BEEF-vdW on rev-vdW-DF2 geometries predicts that an ordered monolayer of the phosphonic acid C2H7O3P (R-PO(OH)2 → RPO3H* + ½ H2, R = ethyl) on unmodified aluminum (111) (4.15 molecules per nm², 2 per cell) (remark: not checked against measurements) has a work function of the uncoated surface of 4.27 eV.